First-principles data

(NH$_{2}$ + H)/Si(100)-(2×1) with one pair on every dimer and all pairs oriented alike along the row, band of the scissor of NH2 bonded to Si (3 modes per cell) at the reacting site after the step N-H* + MoO2Cl2 → N-MoO2Cl* + HCl, cell area 1.2 nm² | PBEsol (remark: not checked against measurements; the product may have lower forms) | integrated IR absorption intensity per cell, polarised along the surface normal 27 km/mol
diamond-cubic Ge, substitutional Au dopant (Au$_{Ge}$), net magnetization 1 μB (q = 0), 0 μB (q = -1) | HSE06 (remark: the spin is unsure; such energies were too low in their lab check) | vertical optical emission energy, conduction band to defect, charge 0 before capture 0.49 eV | vertical defect-to-conduction-band transition energy, initial charge -1 0.61 eV | vertical PL energy, valence band hole captured by the defect at q = -1 0.18 eV | vertical optical ionization energy, hole to the valence band, initial charge state 0 0.30 eV
AlN(0001), with NH2 on three in four of the top Al atoms and NH3 on the rest, band of the wag of NH2 bonded to Al (mixed with the rock of NH2 bonded to Al; the 2nd highest in wavenumber of 3 such; 2 modes per cell), 1.0 nm² cell | rev-vdW-DF2 (remark: not checked against measurements; the slab has an unscreened polarization field) | integrated IR absorption intensity per cell, polarised along the surface normal 0.0 km/mol
non-crystalline In–Ga–Zn oxide with [In]:[Ga]:[Zn] = 1:2:1, O atom (bonded to 2 Ga and 1 Zn at 1.82 to 2.07 Å), defect-free, melt-quenched sample 1 | r2SCAN with semicore states (remark: such values missed their lab check; a learned potential made the glass) | ¹⁷O quadrupolar coupling constant C_Q 5.58 MHz
non-crystalline In–Ga–Zn oxide with [In]:[Ga]:[Zn] = 2:1:2, O atom (bonded to 1 In, 1 Ga and 1 Zn; 1.81 Å from the defect) at interstitial H (charge -1; as a hydroxyl; nearest metals Zn at 2.4 Å, Zn at 2.4 Å, Zn at 2.6 Å, In at 2.9 Å and In at 3.0 Å) | r2SCAN (remark: such values missed their lab check; a learned potential made the glass; it may ionize in a larger cell; metals trap two of the electrons, and in HSE06 such forms are almost never as stable as charge +1; includes a lasting rearrangement of the glass) | ¹⁷O quadrupolar coupling constant C_Q 4.17 MHz | electric field gradient asymmetry parameter 0.17
reduced-density amorphous InGaZnO$_{4}$ (ρ = 4.75 g cm⁻³), Ga atom (bonded to 4 O at 1.83 to 1.90 Å) (the lower in coupling of 2 such), defect-free, melt-quenched sample 3 | r2SCAN (remark: such values missed their lab check; a learned potential made the glass) | ⁷¹Ga quadrupolar coupling constant C_Q -17.8 MHz | electric field gradient asymmetry parameter 0.43
β-Si$_{3}$N$_{4}$ (0001) surface without adsorbates, C atom (in CH3O; bonded to 3 H and O) of reacted MeOH (split into CH3O (on Si) and H (on N)), adsorbate coverage of 0.67 per nm² | PBEsol ΔSCF on r2SCAN+rVV10 geometries (remark: not checked against measurements; the surface is metastable, as it has a lower form; other products may be lower) | binding-energy shift of the C 1s XPS peak relative to C attached to 3 H and one O in gaseous methyl alcohol -1.14 eV
gas-phase dissociative electron attachment e⁻ + SiH2(SiMe3) → SiH2 + SiMe3⁻ | ωB97M-V//ωB97X-D3(BJ) (remark: not checked against measurements) | thermodynamic threshold energy at 0 K 1.53 eV